First-principles data

Task: estimate the RPBE//rev-vdW-DF2 result for the reaction cyclo[C(CH2CH3)(O)CHCHCHCH]* → CH3CH2C(O)CHCHCHCH* on Ru(0001) (remark: not checked against measurements).
Answer: energy change of the surface reaction, each species adsorbed on its own -0.43 eV

Task: estimate the rev-vdW-DF2 result for the reaction Ir(hfac)* → Ir* + hfac* on Ir(111) (hfac: hexafluoroacetylacetonate) (remark: this method puts whole depositions too far uphill).
Answer: energy change of the surface reaction, each species adsorbed on its own 0.46 eV

Q: What does optB88-vdW//rev-vdW-DF2 give for the reaction SiO* → O* + Si* on Rh(211) (remark: not checked against measurements)?
A: The energy change of the surface reaction, each species adsorbed on its own is 0.29 eV.

Task: estimate the RPBE//rev-vdW-DF2 result for HI_ads → H_ads + I_ads on the (0001) surface of cobalt (remark: not checked against measurements).
Answer: energy change of the surface reaction, each species adsorbed on its own -1.99 eV